Simulation summary

According to r²SCAN with semicore states, an O atom (bonded to 1 In and 2 Zn at 1.85 to 2.12 Å) in amorphous InGaZnO4 of low density (5.24 g/cm³) (defect-free, quenched sample 1) (remark: such values missed their lab check; a learned potential made the glass) has a ¹⁷O quadrupole coupling constant (C_Q) of 4.55 MHz.
At the PBE0-D3(BJ)//ωB97X-D3(BJ) level, the reaction BrF$_{4}$(g) → BrF$_{3}$(g) + F(g) (remark: not checked against measurements) shows a bond strength (BDE, 0 K) of 1.25 eV.
At the ωB97M-V//ωB97X-D3(BJ) level, gaseous TaF2(NH2) (name: amidodifluorotantalum) shows an electronic energy difference (triplet minus singlet) of 0.34 eV.
According to PBE0-D3(BJ)//ωB97X-D3(BJ), the process ReO$_{2}$(NH$_{2}$)(g) + e⁻ → ReO(NH$_{2}$)(g) + O⁺(g) + 2e⁻ (remark: not checked against measurements) has a thermodynamic threshold energy at 0 K of 20.92 eV.